crystal & symmetry & case & method & result \\
\hline
Pb$_{2}$SrTe$_{3}$ & P$\bar{3}$m1 & - & WC & E$_{onset}$ (α = 10 μm⁻¹) 1.801 eV; reflectance at 589 nm 52.00 %; n(589 nm) 5.787; 589 nm extinction coefficient 1.472; n(193 nm) 1.174; 193 nm extinction coefficient 1.385 \\
Ga$_{3}$FeSc$_{3}$Ge$_{2}$ & P$\bar{6}$2m & +2% biaxial strain in the (10-10) plane & r2SCAN meta-GGA & calculated bandgap energy 0.00 eV \\
Mn$_{2}$CuSe$_{4}$ & C2/m & - & MACE-MPA-0 (machine-learned potential) & bulk modulus 49 GPa \\
MoZr$_{3}$C$_{4}$ & I4/mmm & - & DFT (PBEsol) & formation energy from the elements -0.68 eV atom⁻¹ \\
KV2S2O & P4/mmm & -0.8% biaxial strain in the (001) plane & HSE06 hybrid DFT & calculated bandgap energy 0.00 eV \\
CoMnFe$_{14}$ & I4/mmm & - & r2SCAN meta-GGA & density of states within about 0.4 eV of the Fermi energy 0.825 states/eV per atom; near-E$_{F}$ spin polarization -19.16 %; max. atomic spin moment m$_{s}$ 2.583 μ_B \\
Al$_{6}$P$_{4}$SbAs & C222 & - & GW (G₀W₀@r2SCAN) & calculated bandgap energy 1.95 eV \\
BeSe2 & Pnnm & - & SCAN+rVV10 & calculated bandgap energy 0.61 eV \\